Calculated properties

1. InCu2Sb [P-6m2]: PET-MAD-S 1.6 (machine-learned potential) formation energy -0.03 eV/atom
2. CoRuAl2 [P4/mmm], 2 + 2 superlattice: LDA formation energy -0.65 eV/atom
3. MoSiC2 [P-4m2]: r2SCAN formation energy 0.20 eV/atom
4. Ti2HfCN2 [I4/mmm]: PBEsol formation energy -1.55 eV/atom
5. InGaNAs [P3m1]: r2SCAN formation energy 0.13 eV/atom
6. A15 V3Si [Pm-3n]: MACE-MPA-0 (machine-learned potential) formation energy -0.46 eV/atom [measured: formation enthalpy -37 kcal/mol (A15, 298 K)]
7. B3N2Sb [I-4m2]: PBE formation energy 0.10 eV/atom
8. ScGaAl2N4 [P4mm]: PBE (remark: doubtful: it includes the strain energy of another functional's geometry) formation energy -1.22 eV/atom
9. RuCoNiAl3 [P4mm]: LDA formation energy -0.67 eV/atom
10. TiTaNb2C4 [P4/mmm]: r2SCAN formation energy -0.83 eV/atom
11. HfSc3N4 [Pm-3m]: PBEsol formation energy -2.14 eV/atom
12. In2GaPAs2 [I-4m2]: PBE formation energy -0.27 eV/atom
13. Nb2AlC MAX phase: r2SCAN formation energy -0.63 eV/atom
14. ZrV3 [Fm-3m]: r2SCAN (remark: doubtful: it includes the strain energy of another functional's geometry) formation energy 0.22 eV/atom
15. ordered In0.5Al0.5N [P3m1]: PBE formation energy -0.53 eV/atom
16. tetragonal PtS: PBE (remark: doubtful: it includes the strain energy of another functional's geometry) formation energy -0.42 eV/atom [measured: formation enthalpy -81.6 kJ/mol (cooperite)]
17. W4Ti [R-3m]: WC (remark: doubtful: it includes the strain energy of another functional's geometry) formation energy -0.11 eV/atom
18. TiNb3C4 [Pm-3m]: PET-OMAD-S (machine-learned potential) formation energy -0.73 eV/atom
19. ordered Sn0.375Si0.625 [P-4m2]: PET-OMAD-S (machine-learned potential) formation energy 0.14 eV/atom
20. cubic perovskite LiBaF3: r2SCAN+D3(BJ) (remark: doubtful: it includes the strain energy of another functional's geometry) formation energy -3.81 eV/atom
21. RuSe2 [Pnnm]: PBEsol formation energy -0.46 eV/atom [measured: RuSe2 (Pa-3): formation enthalpy -175.3 kJ/mol (298.15 K, weighted average of second- and third-law evaluations, selenium vapour pressure)]
22. W2CSi [P-6m2]: PET-MAD-S 1.6 (machine-learned potential) formation energy -0.08 eV/atom
23. TiHfCP [P3m1]: PET-MAD-S 1.6 (machine-learned potential) formation energy -1.01 eV/atom
24. ScTaO4 [I-4m2]: r2SCAN (remark: doubtful: it includes the strain energy of another functional's geometry) formation energy -3.45 eV/atom